DFT results

Formula	System	Method	Remark	Result
amorphous In-Ga oxide (In:Ga = 3:1)	In atom (bonded to 4 O; 3.06 Å from the defect) at an O vacancy (charge +2; the missing O was bonded to 2 In and 1 Ga; nearest metals Ga at 2.1 Å, In at 2.5 Å, In at 2.7 Å, In at 3.1 Å and In at 3.2 Å)	HSE06 on r²SCAN geometries	such values missed their lab check, which had only other elements; a learned potential made the glass	¹¹⁵In quadrupolar coupling constant C_Q -241 MHz
amorphous InZnO_x (In/Zn = 5/1)	In atom (bonded to 5 O and 1 H; to 6 O without the defect; 1.91 Å from the defect) at an O vacancy holding two H (charge +2; as one H on metal and a hydroxyl; the missing O was bonded to 2 In and 1 Zn; nearest metals Zn at 1.9 Å, In at 2.3 Å, In at 2.5 Å, Zn at 2.7 Å and In at 3.4 Å)	LAK on r²SCAN geometries	such values missed their lab check, which had only other elements; a learned potential made the glass	¹¹⁵In quadrupolar coupling constant C_Q -160 MHz
amorphous In-Zn oxide (In:Zn = 2:1)	In atom (bonded to 5 O; 2.38 Å from the defect) at an O vacancy (charge +2; the missing O was bonded to 4 In and 1 Zn; nearest metals In at 2.3 Å, In at 2.3 Å, Zn at 2.4 Å, In at 2.4 Å and In at 2.5 Å)	HSE06 on r²SCAN geometries	such values missed their lab check, which had only other elements; a learned potential made the glass	¹¹⁵In quadrupolar coupling constant C_Q 218 MHz
non-crystalline In–Ga–Zn oxide with [In]:[Ga]:[Zn] = 4:1:1	In atom (bonded to 5 O; to 6 O without the defect; 3.64 Å from the defect) at interstitial H (charge -1; as H on metal; nearest metals In at 1.8 Å, Zn at 2.0 Å, In at 2.6 Å, Ga at 3.0 Å and Ga at 3.2 Å)	LAK on r²SCAN geometries	such values missed their lab check, which had only other elements; a learned potential made the glass; usually not the lowest form at this charge	¹¹⁵In quadrupolar coupling constant C_Q 202 MHz
amorphous In-Ga oxide (In:Ga = 2:1)	In atom (bonded to 5 O; 2.87 Å from the defect) at an O vacancy with one H 2.6 Å away (charge -1; as H on metal; the missing O was bonded to 2 In and 1 Ga; the metals nearest to the vacant site are In at 1.4 Å, In at 1.9 Å, Ga at 2.2 Å, In at 3.4 Å and In at 3.4 Å)	LAK on r²SCAN geometries	such values missed their lab check, which had only other elements; a learned potential made the glass; metals trap two of the electrons, and in HSE06 such forms are almost never as stable as charge +1	¹¹⁵In quadrupolar coupling constant C_Q 285 MHz
non-crystalline In–Ga–Zn oxide with [In]:[Ga]:[Zn] = 3:2:1	In atom (bonded to 5 O; 3.00 Å from the defect) at interstitial H (charge -1; as H on metal; nearest metals Ga at 1.6 Å, Ga at 2.9 Å, In at 3.0 Å, Zn at 3.5 Å and Ga at 3.5 Å)	LAK on r²SCAN geometries	such values missed their lab check, which had only other elements; a learned potential made the glass; usually not the lowest form at this charge; the sign means little, as η is near 1	¹¹⁵In quadrupolar coupling constant C_Q -208 MHz
non-crystalline In–Ga–Zn oxide with [In]:[Ga]:[Zn] = 3:1:1	In atom (bonded to 6 O at 2.07 to 2.35 Å) (the higher in coupling of 2 such), defect-free, melt-quenched sample 7	HSE06 on r²SCAN geometries	such values missed their lab check, which had only other elements; a learned potential made the glass; the sign means little, as η is near 1	¹¹⁵In quadrupolar coupling constant C_Q 212 MHz
am-In2O3	In atom (bonded to 6 O at 2.13 to 2.32 Å), defect-free, melt-quenched sample 6	DFT (r2SCAN)	such values missed their lab check, which had only other elements; a learned potential made the glass	¹¹⁵In quadrupolar coupling constant C_Q 98 MHz; asymmetry ηQ of the quadrupole coupling tensor 0.67
amorphous InGaO_x (In/Ga = 1/2)	In atom (bonded to 4 O; to 5 O without the defect; 2.61 Å from the defect) at an O vacancy (charge +2; the missing O was bonded to 2 In and 1 Ga; nearest metals In at 1.6 Å, Ga at 2.6 Å, In at 2.6 Å, Ga at 3.1 Å and Ga at 3.6 Å)	LAK on r²SCAN geometries	such values missed their lab check, which had only other elements; a learned potential made the glass; includes a lasting rearrangement of the glass	¹¹⁵In quadrupolar coupling constant C_Q -268 MHz
non-crystalline In–Ga–Zn oxide with [In]:[Ga]:[Zn] = 2:1:3	In atom (bonded to 6 O; 3.95 Å from the defect) at an O vacancy holding two H (charge +2; as one H on metal and a hydroxyl; the missing O was bonded to 1 Ga and 3 Zn; nearest metals Zn at 1.9 Å, Zn at 2.0 Å, Zn at 2.3 Å, Ga at 3.1 Å and Zn at 3.4 Å)	LAK on r²SCAN geometries	such values missed their lab check, which had only other elements; a learned potential made the glass	¹¹⁵In quadrupolar coupling constant C_Q 242 MHz
underdense amorphous InGaZnO4 of density 4.75 g/cm³	In atom (bonded to 5 O; 3.77 Å from the defect) at interstitial H (charge -1; as a hydroxyl; nearest metals Zn at 2.6 Å, Zn at 2.7 Å, In at 3.0 Å, Ga at 3.5 Å and In at 3.8 Å)	DFT (r2SCAN)	such values missed their lab check, which had only other elements; a learned potential made the glass; the structure isn't a minimum in HSE06; metals trap two of the electrons, and in HSE06 such forms are almost never as stable as charge +1; includes a lasting rearrangement of the glass	¹¹⁵In quadrupolar coupling constant C_Q 258 MHz; asymmetry ηQ of the quadrupole coupling tensor 0.44
non-crystalline In–Ga–Zn oxide with [In]:[Ga]:[Zn] = 2:3:1	In atom (bonded to 4 O and 1 H; to 5 O without the defect; 1.93 Å from the defect) at an O vacancy holding two H (charge +2; as one H on metal and a hydroxyl; the missing O was bonded to 1 In and 2 Ga; nearest metals Ga at 1.9 Å, In at 1.9 Å, Ga at 3.1 Å, Ga at 3.2 Å and Ga at 3.6 Å)	HSE06 on r²SCAN geometries	such values missed their lab check, which had only other elements; a learned potential made the glass; includes a lasting rearrangement of the glass	¹¹⁵In quadrupolar coupling constant C_Q 232 MHz
amorphous In-Ga-Zn oxide (In:Ga:Zn = 10:1:1)	In atom (bonded to 5 O at 2.02 to 2.15 Å), defect-free, quenched sample 7	HSE06 on r²SCAN geometries	such values missed their lab check, which had only other elements; a learned potential made the glass	¹¹⁵In quadrupolar coupling constant C_Q 284 MHz
amorphous InGaO_x (In/Ga = 1/1)	In atom (bonded to 5 O and 1 H; to 6 O without the defect; 1.99 Å from the defect) at an O vacancy holding one H (charge +1; as H on metal; the missing O was bonded to 3 In and 1 Ga; nearest metals In at 2.5 Å, In at 2.5 Å, In at 2.7 Å, Ga at 2.7 Å and In at 3.0 Å)	DFT (r2SCAN)	such values missed their lab check, which had only other elements; a learned potential made the glass; includes a lasting rearrangement of the glass	¹¹⁵In quadrupolar coupling constant C_Q -207 MHz; asymmetry ηQ of the quadrupole coupling tensor 0.18